Simulation summary

crystal & space group & case & method & remark & result \\
\hline
Zr$_{3}$GeO$_{8}$ & Fmm2, No. 42 & Br$_{\mathrm{O}}$ (4-fold site), 1/16 substitution & HSE06 & - & a 5.128 Å; unit cell dimension c 10.68 Å; average nearest-neighbor distance at the doped site 2.503 Å; ΔV/V (per-atom volumes) 6.852 % \\
(10$\bar{1}$0)-oriented Hf$_{6}$GaBi$_{2}$ surface & P$\bar{6}$2m, No. 189 & film thickness 13.1 Å & r2SCAN+SOC & doubtful: it includes the strain energy of another functional's geometry & surface energy per unit area 1.42 J m⁻² \\